We ran r2SCAN+SOC on Sr2Ni2SnSi3 (space group Cm, #8) and found that its electronic density of states near the Fermi level (within about 0.4 eV) is 0.418 states/eV per atom.
We ran r2SCAN+rVV10 on MoSn3Se8 (space group P3m1, #156) (in the MoSn3S8 lattice) (remark: doubtful) and found that its electronic density of states near the Fermi level (within about 0.4 eV) is 0.202 states/eV per atom.
When Mg4CdHgCu2Se8 (space group Pm, #6) is calculated with PBEsol, the electronic density of states near the Fermi level (within about 0.4 eV) is 0.442 states/eV per atom.
When In2SnSe (space group Pmn21, #31) is calculated with PBEsol (remark: doubtful), the electronic density of states near the Fermi level (within about 0.4 eV) is 0.154 states/eV per atom.
We ran MN15-L on VSi2C3 (space group Cmc21, #36) (Cmc21 configuration, 33% heteroatomic pairs) and found that its electronic density of states near the Fermi level (within about 0.4 eV) is 0.266 states/eV per atom.
When Hf4ZrTi3O4 (space group Cm, #8) (+1.6% biaxial strain in (010), no Poisson relaxation) is calculated with PBEsol, the electronic density of states near the Fermi level (within about 0.4 eV) is 0.397 states/eV per atom, the strain energy is 9.386 meV per atom and the average in-plane stress (tensile positive) is 6.720 GPa.
We ran rev-vdW-DF2 on CrPd2O6 (space group C2/m, #12) (AFM stacking of FM (110) layers) and found that its electronic density of states near the Fermi level (within about 0.4 eV) is 0.430 states/eV per atom, its largest on-site spin moment is 1.848 μB and its energy difference ΔE relative to the ferromagnetically initialised solution is 116.4 meV per Cr atom.
We ran MS-PBEl on Mn4Fe7RhSi4 (space group P-43m, #215) and found that its electronic density of states near the Fermi level (within about 0.4 eV) is 0.610 states/eV per atom, its spin polarisation near the Fermi level is 96.73 % and its largest on-site spin moment is 2.699 μB.
When Rb2CoF4 (space group I4/mmm, #139) (in the ferromagnetic phase) is calculated with AM05, the electronic density of states near the Fermi level (within about 0.4 eV) is 0.526 states/eV per atom, the spin polarisation near the Fermi level is -99.56 % and the largest on-site spin moment is 2.664 μB.
We ran HSE06 on Fe10CoPd (space group C2/m, #12) (uniaxial strain ε = -2% along [010]) and found that its electronic density of states near the Fermi level (within about 0.4 eV) is 0.373 states/eV per atom, its spin polarisation near the Fermi level is -47.71 % and its largest on-site spin moment is 3.176 μB.
When NbC (space group Immm) (on the lattice of NbB) is calculated with MS0, the electronic density of states near the Fermi level (within about 0.4 eV) is 0.383 states/eV per atom.
When Hf2Zr2CrN5 (space group Immm, #71) (in the ferromagnetic phase) is calculated with HISS, the electronic density of states near the Fermi level (within about 0.4 eV) is 0.210 states/eV per atom, the spin polarisation near the Fermi level is -1.34 % and the largest on-site spin moment is 3.061 μB.
We ran SOGGA on Heusler Co2MnGa (space group Fm-3m, #225) (remark: doubtful: the result may owe much to the strain of another method's geometry) and found that its electronic density of states near the Fermi level (within about 0.4 eV) is 0.757 states/eV per atom.
When Ir12Co2Ni (space group I4/m, #87) (biaxial ε∥ = +0.8%, (001) plane) is calculated with rMS-RPBEl, the electronic density of states near the Fermi level (within about 0.4 eV) is 1.002 states/eV per atom, the spin polarisation near the Fermi level is -0.68 % and the largest on-site spin moment is 1.684 μB.
When TaTiVHfS8 (space group P2/m, #10) is calculated with SOGGA11, the electronic density of states near the Fermi level (within about 0.4 eV) is 0.398 states/eV per atom, the spin polarisation near the Fermi level is 35.38 % and the largest on-site spin moment is 1.311 μB.
We ran rSCAN on RuSi2 (space group Immm, #71) and found that its electronic density of states near the Fermi level (within about 0.4 eV) is 0.201 states/eV per atom.